Computed values

[rev-vdW-DF2] one Al atom on a perfect, vacancy-free 1H-TaS₂ ML sheet (freestanding), at the transition state for passing through: perpendicular distance from the mid-plane of the sheet = 1.14 Å, net Bader charge of Al = 2.19 e, Hirshfeld atomic spin moment, Al = 0.00 μ_B, net spin magnetization = 0 μ_B, nearest-neighbor Al–S distance = 2.14 Å, nearest-neighbor Al–Ta distance = 2.79 Å
[ωB97M-V/C-PCM//B3LYP-D4] the aqueous cleavage of the Si-O bond of Si(OSiH3)2(NH2)-OSiH3 (a cluster model of silicon oxynitride) by water (helped by H3PO4), 3 further explicit waters, etchant at 1 mol/L, associative path (remark: this method missed its lab check): Gibbs free energy barrier at 25 °C (largest rise from the reactants or any preceding minimum) = 39.5 kJ/mol, lg(k/s⁻¹) per bond from Eyring theory at 25 °C and c(etchant) = 1 mol/L = 5.9
[r2SCAN] amorphous oxide of In and Ga in the atomic ratio 3:1, O atom (bonded to 3 In; 2.68 Å from the defect) at an O vacancy (charge +2; the missing O was bonded to 3 In; nearest metals In at 2.2 Å, In at 2.3 Å, In at 2.3 Å, In at 3.6 Å and In at 3.6 Å) (remark: not checked against measurements; a learned potential made the glass; without the cell's charged background, about 0.2 eV higher per unit of positive charge; with the core hole its sign may differ): initial-state oxygen 1s core-electron binding energy minus its mean value in the film without defects = 0.43 eV, initial-state O 1s core-level binding energy shift relative to the same atom in the defect-free structure = 0.60 eV
[ωB97M-V//ωB97X-D3(BJ)] gas-phase oxidative addition Ir(EtCp)(CO) + H2 → IrH2(EtCp)(CO) (remark: this method missed its lab check on transition metals' reaction enthalpies; strong spin-orbit coupling is left out): enthalpy of reaction at 298 K = -249.2 kJ/mol, reaction Gibbs free energy (T = 100 °C, p = 1 bar) = -197.1 kJ/mol, reaction Gibbs free energy (T = 200 °C, p = 1 bar) = -182.8 kJ/mol, reaction Gibbs free energy (T = 300 °C, p = 1 bar) = -168.3 kJ/mol, reaction Gibbs free energy (T = 400 °C, p = 1 bar) = -153.7 kJ/mol
[r2SCAN ΔSCF] amorphous HfO₂ capacitor with TiN(001) electrodes and 5.2 excess O atoms per nm², added O atom (bonded to 5 Ti at 2.07 to 2.26 Å; in the electrode's outer plane) at O on N's site (in the electrode's outer plane) in a stack (remark: atoms' shifts narrowly missed their lab check; one small model of the interface; the stack has a lower, rebuilt form; the oxide's binding energies are probably too high): O 1s core-level binding energy referenced to EF and calibrated against one experimental peak = 530.63 eV
[r2SCAN] amorphous Ga-Zn oxide (Ga:Zn = 1:5), O atom (bonded to 3 Zn; 3.13 Å from the defect) at interstitial H (charge -1; as H on metal; nearest metals Ga at 1.6 Å, Zn at 2.0 Å, Zn at 2.8 Å, Zn at 2.9 Å and Zn at 3.1 Å) (remark: such values missed their lab check; a learned potential made the glass; usually not the lowest form at this charge; includes a lasting rearrangement of the glass): oxygen-17 quadrupolar coupling C_Q = 4.46 MHz, quadrupolar asymmetry parameter ηQ = 0.47
[RPBE//rev-vdW-DF2] the reaction SiO* → O* + Si* on Ir(111): transition-state energy relative to the adsorbed reactant = 1.67 eV, transition-state energy relative to the gas-phase reactant = -0.88 eV
[r2SCAN+rVV10] t-phase ZrO₂ (P42/nmc) with 18.8% Yb (cation-site basis) and 4.69% compensating O vacancies (O-site basis), stress-free, one quasi-random Zr26Yb6O61 cell (remark: nearer to cubic than to tetragonal): mean BEC of Yb = 3.93 e, mean BEC of Zr = 5.35 e, mean BEC of O = -2.67 e
[ωB97M-V/SMD//B3LYP-D4 with no outer waters] aqueous C3H7NO3, singlet, protonated at alcohol O and amine N; ligand, in any protonation state: L-serinate: net atomic charge of the most negative donor atom from IAO population analysis = -0.75 e, most positive IAO partial charge among the hydrogen atoms = 0.405 e
[PBE0-D3(BJ)] gas-phase reaction Ru(CH2CHCH2)2(cod) → RuH(CH2CHCH2)(cod) + CH2CCH2, cod: 1,5-cyclooctadiene (remark: not checked against measurements): reaction enthalpy at 298 K = 229.3 kJ/mol, ΔrS at 298 K, 1 bar = 211 J/(mol K)
[B2GP-PLYP-D3(BJ)//ωB97X-D3(BJ)] the gas-phase dissociative ionization e⁻ + WO(NH2) → W(NH2) + O⁺ + 2 e⁻ (remark: not checked against measurements; a ground state's spin is unsure): thermochemical threshold at 0 K = 21.19 eV
[BEEF-vdW on rev-vdW-DF2 geometries] bare Ru(0001), ordered monolayer of the alkyne C6H10 (R-C≡CH → RCC* + ½ H2, R = butyl) (remark: not checked against measurements; a small difference, which magnifies errors): energy change per molecule added on taking the packing density from 3.97 to 4.54 per nm² (negative if energy is released) = -1.1 eV, energy change per molecule added on taking the packing density from 4.54 to 5.29 per nm² (negative if energy is released) = -2.5 eV
[optB88-vdW//rev-vdW-DF2] Al(C₂H₅)₃* + CuCl* -> Al(C₂H₅)₃Cl* + Cu* on Al-terminated θ-CuAl₂ (001) (remark: the same calculation in rev-vdW-DF2 missed its lab check; further bonds break past the saddle): reaction barrier referenced to the separately adsorbed reactants = 0.43 eV
[HISS] InGaZnO4 (P2/m), Re on Ga's site, with its cations ordered, net spin 1 μB at charge +3 and 2 μB at charge +2 (remark: such values missed their lab check): vertical PL energy, conduction band electron captured by the defect at q = +3 = 1.45 eV, vertical photoionization energy for electron emission from charge state +2 = 3.69 eV, photon energy of vertical emission on hole capture at charge +2, if radiative = 0.36 eV, E_abs for hole photoemission to the valence band from q = +3 (vertical) = 2.59 eV
[r2SCAN + defect scattering theory] RuAl (Pm-3m), S on Ru's site (remark: not checked against measurements): dρ_0/dc (c → 0) = 12.5 μΩ cm per at.%
[r2SCAN+rVV10] amorphous Ta2O5 with 4.7 OH per nm², reaction O-H* + Ru(C6H6)(chd) → O-Ru(C6H6)(chd·H)* (Ru(C6H6)(chd) = (benzene)(1,3-cyclohexadiene)ruthenium), 1.27 nm² cell (remark: one patch of a glass that a learned potential made; the path runs on past a lower product; the slab has a lower form): interatomic distance across the newly formed H–C bond in the relaxed product = 1.09 Å, interatomic distance across the newly formed Ru–O bond in the relaxed product = 2.31 Å